First-principles data

| formula | symmetry | system | experimental value | functional | result |
|---|---|---|---|---|---|
| BiSnF5 | Cc | - | - | r2SCAN+rVV10 | density 6.64 g/cm³; energy above competing phases 41 meV/atom; cohesive energy 4.03 eV/atom |
| BeGe2P2 | P2 | - | - | r2SCAN+rVV10 | density 3.91 g/cm³; energy above competing phases 35 meV/atom; cohesive energy 4.06 eV/atom |
| Li2ReI6 | P-31m | - | - | r2SCAN meta-GGA | density 5.51 g/cm³; cohesive energy 2.59 eV/atom |
| TaFeAl2 | Cm | - | - | r2SCAN meta-GGA | density 8.33 g/cm³; energy above competing phases 99 meV/atom; cohesive energy 5.19 eV/atom; states at Fermi level 0.64 per eV per atom |
| Sc3InSe6 | Fdd2 | - | - | r2SCAN+rVV10 | density 4.91 g/cm³; energy above competing phases 45 meV/atom; cohesive energy 4.76 eV/atom |
| InTa2N2 | Cmc21 | - | - | r2SCAN meta-GGA | density 11.82 g/cm³; energy above competing phases 43 meV/atom; cohesive energy 6.62 eV/atom; states at Fermi level 0.16 per eV per atom |
| CaPbSb2O8 | Imm2 | - | - | r2SCAN meta-GGA | density 6.61 g/cm³; cohesive energy 4.40 eV/atom |
| FeMoO4 | Cc | - | FeMoO4 (β (MnMoO4 type, monoclinic), C2/m): density = 4.368 g/cm³ (X-ray density) | r2SCAN+U | density 5.15 g/cm³ |
| Sr3GaO2 | Pmmn | - | - | r2SCAN meta-GGA | density 4.72 g/cm³; states at Fermi level 0.17 per eV per atom |
| Au2O | Pn-3m | - | - | r2SCAN+U | density 12.88 g/cm³ |
| GaMoO4 | I41/a | - | - | r2SCAN meta-GGA | density 6.58 g/cm³; energy above competing phases 128 meV/atom; cohesive energy 5.28 eV/atom |
| SrErCuFeO5 | P4mm | - | - | r2SCAN+U | density 6.82 g/cm³; energy above competing phases 11 meV/atom |
| YNbPd2Se5 | Cm | - | - | r2SCAN+rVV10 | density 6.57 g/cm³; energy above competing phases 86 meV/atom; cohesive energy 4.73 eV/atom; states at Fermi level 0.18 per eV per atom |
| CaTaWC | C2/m | - | - | r2SCAN meta-GGA | density 8.43 g/cm³; energy above competing phases 71 meV/atom; cohesive energy 6.68 eV/atom; states at Fermi level 0.26 per eV per atom |
| Ba2TaO5 | Immm | - | - | r2SCAN meta-GGA | density 5.50 g/cm³; energy above competing phases 248 meV/atom; cohesive energy 6.09 eV/atom; states at Fermi level 0.32 per eV per atom |
| YCoGaTe5 | P3m1 | - | - | r2SCAN+rVV10 | density 6.21 g/cm³; energy above competing phases 128 meV/atom; cohesive energy 3.70 eV/atom; states at Fermi level 0.28 per eV per atom |
| Bi2AlO5 | P1 | NM calculation | - | r2SCAN+U+rVV10 | density 8.41 g/cm³ |
| AuScO | P-1 | - | - | r2SCAN meta-GGA | density 9.73 g/cm³; energy above competing phases 110 meV/atom; cohesive energy 5.77 eV/atom; states at Fermi level 0.17 per eV per atom |
| Mo2B2O9 | P21/c | - | - | r2SCAN meta-GGA | density 3.60 g/cm³; cohesive energy 6.01 eV/atom |
| HgInSbTe | R3m | - | - | r2SCAN+rVV10 | density 6.64 g/cm³; energy above competing phases 74 meV/atom; cohesive energy 2.32 eV/atom; states at Fermi level 0.12 per eV per atom |
| AuGaHfO3 | P21/c | - | - | r2SCAN meta-GGA | density 10.78 g/cm³; energy above competing phases 80 meV/atom; cohesive energy 5.95 eV/atom; states at Fermi level 0.04 per eV per atom |
| ordered Sc0.5In0.5N | Pm | - | - | r2SCAN meta-GGA | density 5.82 g/cm³; energy above competing phases 94 meV/atom; cohesive energy 5.05 eV/atom; states at Fermi level 0.01 per eV per atom |
| Mn3Pd | P4/mmm | - | - | r2SCAN meta-GGA | density 7.61 g/cm³; energy above competing phases 18 meV/atom; cohesive energy 3.70 eV/atom; states at Fermi level 0.55 per eV per atom |
| Ge2S3F2 | C2221 | - | - | r2SCAN+rVV10 | density 3.27 g/cm³; energy above competing phases 13 meV/atom; cohesive energy 3.90 eV/atom |
| CaSe | P63/mmc | - | CaSe (Fm-3m): density = 3.806 g/cm³, cohesive energy = 191 kcal/mol (298 K) | r2SCAN meta-GGA | density 3.73 g/cm³; energy above competing phases 77 meV/atom; cohesive energy 4.55 eV/atom |
| SrBiCoSbO6 | R3 | - | - | r2SCAN+U | density 6.79 g/cm³; energy above competing phases 92 meV/atom |
| Ti2Zn3Si | P2/m | - | - | r2SCAN meta-GGA | density 6.13 g/cm³; energy above competing phases 59 meV/atom; cohesive energy 3.45 eV/atom; states at Fermi level 0.38 per eV per atom |
| Ir2Sb3O6 | P21/c | NM calculation | - | r2SCAN+rVV10 | density 9.58 g/cm³; cohesive energy 4.62 eV/atom; states at Fermi level 0.112 per eV per atom |
| CsCu6F18 | P2/m | - | - | r2SCAN+U | density 4.13 g/cm³; energy above competing phases 23 meV/atom |
| La3Si3Sb | C2/m | - | - | r2SCAN meta-GGA | density 5.44 g/cm³; energy above competing phases 36 meV/atom; cohesive energy 5.00 eV/atom; states at Fermi level 0.33 per eV per atom |
| TlVF3 | P63mc | - | - | r2SCAN meta-GGA | density 6.16 g/cm³; energy above competing phases 104 meV/atom; cohesive energy 4.44 eV/atom |
| GeMoO4 | Cc | - | - | r2SCAN meta-GGA | density 6.33 g/cm³; energy above competing phases 20 meV/atom; cohesive energy 5.42 eV/atom; states at Fermi level 0.11 per eV per atom |